First-principles data

When cubic Ba₆HfO₈ (Fm3̄m, no. 225) is calculated with PBEsol, the formation enthalpy is -2.83 eV per atom.